First-principles data

In experiments on CdPtF6 (LiSbF6 type, R-3), the density is 6.28 g/cm³ (powder). Within DFT-PBEsol, CdPtF6 (space group R-3m) is found to have a ρ of 5.426 g cm⁻³, a mean nearest-neighbor separation of 1.994 Å and a c-axis length of 6.166 Å.
Within PBE+D3(BJ), Sn3S2Se4 (space group P-3m1) (P-3m1 order with 33% unlike pairs) is found to have a ρ of 5.558 g cm⁻³, a mean nearest-neighbor separation of 2.668 Å, a length of lattice vector a of 3.778 Å and a c-axis length of 17.79 Å.
BaSrNiAsO6 (space group F-43m) (+2% uniaxial strain along [001]) was studied in DFT-PBEsol, where its ρ equals 6.465 g cm⁻³, its mean nearest-neighbor separation equals 2.066 Å, its smallest first-neighbour distance of nickel equals 1.957 Å, its longest Ni–neighbour distance in the first coordination sphere equals 2.039 Å and its ⟨ε_⊥⟩ equals -0.554 %.
Within DFT-PBEsol, SnGeCS (space group R3m) is found to have a ρ of 5.125 g cm⁻³, a mean nearest-neighbor separation of 2.191 Å, a length of lattice vector a of 4.034 Å, a c-axis length of 16.24 Å and a S-site bond length averaged over the 4 nearest neighbours of 2.433 Å.
Within DFT-PBE, ordered Rb3P0.5As0.5 (space group P-6m2) is found to have a ρ of 2.946 g cm⁻³, a mean nearest-neighbor separation of 3.527 Å, a length of lattice vector a of 6.115 Å, a c-axis length of 10.77 Å and an average distance from the Rb site to its first coordination shell of 3.868 Å.
GaAl5P6 (space group Pm) was studied in DFT-PBEsol, where its ρ equals 2.647 g cm⁻³, its mean nearest-neighbor separation equals 2.365 Å, its length of lattice vector a equals 6.692 Å, its unit-cell edge length b equals 3.868 Å, its c-axis length equals 9.465 Å and its conventional unit-cell parameter β equals 90.04 deg.
LaMgGa (space group P-6m2) was studied in DFT-PBEsol, where its ρ equals 5.205 g cm⁻³, its mean nearest-neighbor separation equals 2.961 Å, its length of lattice vector a equals 4.802 Å, its c-axis length equals 3.721 Å and its Mg-site bond length averaged over the 3 nearest neighbours equals 2.772 Å.
Within DFT-r2SCAN, Mg5Pb (space group R32) is found to have a ρ of 3.897 g cm⁻³, a mean nearest-neighbor separation of 3.190 Å, a length of lattice vector a of 5.558 Å, a c-axis length of 15.71 Å and a Pb-site bond length averaged over the 12 nearest neighbours of 3.210 Å.
Within DFT-PBEsol, LaLuO3 (space group P2_1/m) is found to have a ρ of 8.467 g cm⁻³, a mean nearest-neighbor separation of 2.238 Å, a length of lattice vector a of 5.798 Å, a unit-cell edge length b of 3.729 Å, a c-axis length of 6.566 Å and a conventional unit-cell parameter β of 90.70 deg.
Y4Sb2Se3 (space group P-43m) was studied in DFT-r2SCAN, where its ρ equals 4.235 g cm⁻³, its mean nearest-neighbor separation equals 2.888 Å, its length of lattice vector a equals 6.895 Å and its Se-site bond length averaged over the 4 nearest neighbours equals 2.931 Å.
Ca2TiNbO6 (space group P4/mmm) was studied in DFT-PBE, where its ρ equals 4.239 g cm⁻³, its mean nearest-neighbor separation equals 2.109 Å, its length of lattice vector a equals 3.959 Å, its c-axis length equals 7.922 Å and its Ca-site bond length averaged over the 12 nearest neighbours equals 2.804 Å.
BaNi2N2O8 (space group R-3) was studied in DFT-PBEsol, where its ρ equals 5.017 g cm⁻³, its mean nearest-neighbor separation equals 1.588 Å, its length of lattice vector a equals 4.582 Å, its c-axis length equals 22.43 Å and its N-site bond length averaged over the 4 nearest neighbours equals 1.405 Å.